Simulation summary

| crystal | case | method | remark | log10 of the uptake rate on TiN(100) over that on SiO2 (250 °C) |
|---|---|---|---|---|
| bare TiN(100) against amorphous SiO2 terminated by 4.1 OH per nm² | initial uptake of MoOCl4 after the inhibitor bis(dimethylamino)dimethylsilane (100 Pa; a full layer wherever it stays), 10 Pa precursor partial pressure | transition-state theory on optB88-vdW//r2SCAN+rVV10 (no better than guessing on published processes) | r2SCAN+rVV10 missed its lab check on sticking probabilities; first steps on ideal surfaces, not a film's selectivity; one patch of a glass that a learned potential made; the slab has a lower form; this approach missed its lab check on selectivity | 7.9 |